Simulation summary

At the revTPSS level, ordered PbS0.25Se0.75 (P4/mmm) shows a ΔHf of -0.57 eV per atom.
At the GGA-PBEsol level, Zn2InPO2 (I4/mmm) shows a ΔHf of -0.75 eV per atom.
According to revTPSS, magnesium peroxide (R-3m) (remark: doubtful: it includes the strain energy of another functional's geometry) has a ΔHf of -1.67 eV per atom. In the lab, MgO2 (Pa-3) shows a formation enthalpy of -148.9 kcal/mol, or -2.152 eV/atom (298 K).
According to SCAN, SnGeBiSb3Te8 (Pm) (remark: doubtful: it includes the strain energy of another functional's geometry) has a ΔHf of 0.00 eV per atom.
At the PET-OMat-S (machine-learned potential) level, Mn4H5 (P-42m) shows a ΔHf of 0.04 eV per atom.
According to r²SCAN, cubic PbTiO3 (Pm-3m) (started as Pm-3m) has a ΔHf of -2.56 eV per atom. As measured, PbTiO3 (macedonite, P4mm) has a formation enthalpy of -1198.7 kJ/mol, or -2.4847 eV/atom (298.15 K).
At the GGA-PBE level, MnCoAlSn (F-43m) shows a ΔHf of 0.17 eV per atom.
According to AM05, GeBi2Te4 (I-4m2) has a ΔHf of -0.06 eV per atom. Experiment gives GeBi2Te4 (R-3m) a formation enthalpy of -149.8 kJ/mol, or -0.2218 eV/atom (298 K, EMF).
At the GGA-PBEsol level, Cd5S4Se (R3m) shows a ΔHf of -0.60 eV per atom.
At the GGA-PBE level, Sc2AlN3 (C2/c) shows a ΔHf of -1.58 eV per atom.
At the r²SCAN level, HfMoN2 (P-3m1) shows a ΔHf of -1.01 eV per atom.
According to GGA-PBEsol, KLaTa2O6 (P4/mmm) has a ΔHf of -2.90 eV per atom.
At the PET-OMat-S (machine-learned potential) level, Ag3AsSe4 (I-42m) shows a ΔHf of -0.08 eV per atom.
According to PET-MAD-S 1.6 (machine-learned potential), Cs2Au2Br5F (Fmm2) has a ΔHf of -1.27 eV per atom.
According to revPBE+D3(BJ), magnesium tin nitride (R3m) has a ΔHf of -0.41 eV per atom.
At the r²SCAN level, Ag9InSnBi (P3m1) (remark: doubtful: it includes the strain energy of another functional's geometry) shows a ΔHf of 0.05 eV per atom.
According to GGA-PBE, In3ScO6 (R3) has a ΔHf of -2.03 eV per atom.
At the rev-vdW-DF2 level, W2Mo2Se3Te5 (P3m1) shows a ΔHf of -0.30 eV per atom.
At the GGA-PBE level, CrVS4 (Cmmm) shows a ΔHf of -0.59 eV per atom.
According to GGA-PBE, Al2NP (P3m1) has a ΔHf of -0.69 eV per atom.
According to MACE-MPA-0 (machine-learned potential), CsCa4AsO3 (P-6m2) has a ΔHf of -1.95 eV per atom.
At the GGA-PBE level, VMn2BAs (Cmcm) shows a ΔHf of -0.19 eV per atom.
According to r²SCAN, Mg4Ta2S9 (P-3c1) (remark: doubtful: it includes the strain energy of another functional's geometry) has a ΔHf of -1.33 eV per atom.
At the optB86b-vdW level, ordered Ta0.5Nb0.5As (R-3m) (remark: doubtful: it includes the strain energy of another functional's geometry) shows a ΔHf of -0.10 eV per atom.
According to PBE+U, La4MnO7 (P63mc) has a ΔHf of -3.40 eV per atom.
At the GGA-PBE level, LuYAl2O6 (P-3m1) shows a ΔHf of -3.20 eV per atom.
According to PBEsol+D3, GeSi3C3Sn (P3m1) (remark: doubtful: it includes the strain energy of another functional's geometry) has a ΔHf of 0.32 eV per atom.
At the LDA level, PbSi4C3Ge2 (R3m) (remark: doubtful: it includes the strain energy of another functional's geometry) shows a ΔHf of 0.13 eV per atom.
According to LDA, ZrCd (P4/nmm) (remark: doubtful: it includes the strain energy of another functional's geometry) has a ΔHf of -0.12 eV per atom.
At the GGA-PBE level, Ta2Nb3C2N3 (Amm2) shows a ΔHf of -0.81 eV per atom.
At the r²SCAN level, IrHf2NbO8 (Cmm2) shows a ΔHf of -2.91 eV per atom.
According to GGA-PBE, PbSiGe2 (P3m1) has a ΔHf of 0.22 eV per atom.